crystal, space group, system, method, remark, result
PbCd5S6, "Pm, no. 6", -, HSE06 hybrid DFT, -, computed widest gap near the Fermi level 2.142 eV; computed gap between filled and empty levels 2.142 eV
VW5Mo6, Immm, -, r2SCAN meta-GGA, -, volume 15.6 Å³ per atom
B1 GaN, -, "Hf substituting for Ga, 1/27 substitution", DFT-LDA, doubtful: it includes the strain energy of another functional's geometry, substitution energy -3.22 eV
Zr2Ga, "P6_3/mmc, no. 194", -, DFT (PBEsol), -, density of states within about 0.4 eV of the Fermi level 0.935 states/eV per atom
Mg5ZnIn2, C2/m, "neutral Zn vacancy, 32-atom cell", DFT-LDA, -, density of states within about 0.4 eV of the Fermi level 0.375 states/eV per atom
La2Zn3GaGe4, P-4m2, "neutral La vacancy, 30-atom cell", WC, -, density of states within about 0.4 eV of the Fermi level 0.306 states/eV per atom
InGa2AlSb4, "I-42m, no. 121", "B substituting for Al, 1/5 substitution", rSCAN, -, computed widest gap near the Fermi level 0.464 eV; computed gap between filled and empty levels 0.464 eV
LaNiRhSn2, "P4/nmm, no. 129", -, HSE06 hybrid DFT, -, density of states within about 0.4 eV of the Fermi level 0.392 states/eV per atom